compound & case & method & remark & result \\
\hline
clean TiN(100) & reaction RuCp2 → C10H9Ru* + H* (by C-H scission, with the H going to the surface's N; RuCp2 = bis(cyclopentadienyl)ruthenium) at a full inhibitor layer of butanal (bound by butanal → C4H7O* + ½ H2; 5.6 per nm²), lateral cell area 1.78 nm², under 10 Pa of gas & transition-state theory on rev-vdW-DF2//r2SCAN+rVV10 & not checked against measurements; a spectator ligand has slipped on or left its metal; an unconfirmed saddle; the inhibitors move aside, over an unknown barrier; with estimated vibrations & log10(k_−1/s⁻¹) for the reverse step at 250 °C 12.3 \\
bare W(110) & reaction MoCl5 → MoCl4* + Cl* at a full inhibitor layer of pyridine (bound by pyridine → C5H4N* + ½ H2; 4.7 per nm²), 1.48 nm² cell, gas at 10 Pa & transition-state theory on optB88-vdW//r2SCAN+rVV10 & not checked against measurements; each molecule is taken to wait as the bound ion; from a constrained structure, not a true saddle; the inhibitors move aside, over an unknown barrier; the top may be a constrained point on the way into the layer; with estimated vibrations & log10(k_−1/s⁻¹) for the reverse step at 400 °C 11.5 \\
clean (110) surface of molybdenum & reaction Mo(CO)6 → Mo(CO)5* + CO* at a full inhibitor layer of (dimethylamino)trimethylsilane (bound by SiMe3(NMe2) → SiC5H14N* + ½ H2; 2.0 per nm²), less one molecule per cell,, lateral cell area 1.54 nm², under 10 Pa of gas & transition-state theory on rev-vdW-DF2//r2SCAN+rVV10 & not checked against measurements; from a constrained structure, not a true saddle; with estimated vibrations & log10(k_−1/s⁻¹) for the reverse step at 250 °C 10.8; log10 of the forward rate per site in s⁻¹ at 250 °C, ignoring the reverse reaction 4.2 \\
amorphous HfO₂ (6.7 OH nm⁻²) with co-adsorbed MoOCl₃ and Cl from MoOCl₄ dissociation & reaction MoOCl3* + H2 → MoHOCl2* + HCl, lateral cell area 1.19 nm², under 10 Pa of gas & transition-state theory on HSE06-D3(BJ)//r2SCAN+rVV10 & not checked against measurements; a lower path may exist; one patch of a glass that a learned potential made; other bonds change too; the precursor's own reaction is doubtful; the reference surface relaxed to a lower form & log10(k_−1/s⁻¹) for the reverse step at 250 °C 5.9 \\
amorphous Al₂O₃ surface with an OH density of 7.2 nm⁻² & reaction O-H* + Hf(NMe2)4 → O-Hf(NMe2)3* + HNMe2 (Hf(NMe2)4 = tetrakis(dimethylamido)hafnium) at a full inhibitor layer of bis(dimethylamino)dimethylsilane (bound by SiMe2(NMe2)2 + H* → SiC4H12N* + C2H7N; 1.8 per nm²), less one molecule per cell,, lateral cell area 1.11 nm², under 10 Pa of gas & transition-state theory on HSE06-D3(BJ)//r2SCAN+rVV10 & not checked against measurements; one patch of a glass that a learned potential made; other bonds change too; the slab has a lower form; with estimated vibrations & log10(k_−1/s⁻¹) for the reverse step at 250 °C -3.3; Arrhenius activation energy for product desorption into the gas phase at 250 °C 1.40 eV; log10(k_des/s⁻¹) of the gaseous product at 250 °C 3.3 \\
amorphous SiO₂ surface with an OH density of 4.1 nm⁻² & reaction [C4H9O3P]H* + Mo(NtBu)2(NMe2)2 → [C4H9O3P]Mo(NtBu)2(NMe2)* + HNMe2 (Mo(NtBu)2(NMe2)2 = bis(tert-butylimido)bis(dimethylamido)molybdenum) at a full inhibitor layer of butylphosphonic acid (bound by BuPO3H2 + OH* → PC4H10O3* + H2O; 3.4 per nm²), less one molecule per cell,, lateral cell area 1.45 nm², under 10 Pa of gas & transition-state theory on r2SCAN+rVV10 & not checked against measurements; a chelated product may be lower; a lower path may exist; from a constrained structure, not a true saddle; one patch of a glass that a learned potential made; the slab has a lower form; the top may be a constrained point on the way into the layer; with estimated vibrations & log10(k_−1/s⁻¹) for the reverse step at 250 °C -0.1 \\
amorphous Si3N4 with 4.3 NH2 and 4.3 NH per nm² & reaction APTES → SiC9H23NO3* (in which the surface's N-Si bond parts; APTES = (3-aminopropyl)triethoxysilane), 1.16 nm² cell, gas at 10 Pa & transition-state theory on rev-vdW-DF2//r2SCAN+rVV10 & this method missed its lab check on sticking probabilities; its edge-sharing tetrahedra may be unusually reactive; one patch of a glass that a learned potential made; other bonds change too; the slab has a lower form; with estimated vibrations & log10(k_−1/s⁻¹) for the reverse step at 250 °C -3.4 \\
clean (0001) surface of ruthenium & reaction HfCp2Cl2 → Hf(C5H5)2Cl* + Cl* (HfCp2Cl2 = dichlorobis(cyclopentadienyl)hafnium) at a full inhibitor layer of acetic acid (bound by AcOH → C2H3O2* + ½ H2; 7.6 per nm²), less one molecule per cell,, lateral cell area 1.57 nm², under 10 Pa of gas & transition-state theory on r2SCAN+rVV10 & not checked against measurements; a product has no bond to the surface, and might desorb; an unconfirmed saddle; with estimated vibrations & log10(k_−1/s⁻¹) for the reverse step at 250 °C -1.6 \\